[r2SCAN with spin–orbit coupling] Tl3TeCl7 (Cm): valence spin splitting = 0.00 meV, conduction spin splitting = 0.00 meV
[r2SCAN] Na2GeOsO6 (P1): energy above hull = 32 meV/atom, cohesive energy = 4.72 eV/atom, density = 5.64 g/cm³, formation energy with spin-orbit coupling = -1.604 eV/atom